DFT-LDA gives rhombohedral Ga2TeSe [R3m] a lowest optical phonon at the zone centre (negative if imaginary) of 52.32 cm⁻¹. PET-MAD-S 1.6 (machine-learned potential) gives monoclinic HfTaWC3 [C2/c] a lowest optical phonon at the zone centre (negative if imaginary) of -138.5 cm⁻¹. PET-OMat-S (machine-learned potential) gives hexagonal SnSiC2 [P6_3mc] a lowest optical phonon at the zone centre (negative if imaginary) of 83.34 cm⁻¹. PET-MAD-S 1.6 (machine-learned potential) gives cubic Li2ZnAl [Fm-3m] a lowest optical phonon at the zone centre (negative if imaginary) of 134.5 cm⁻¹.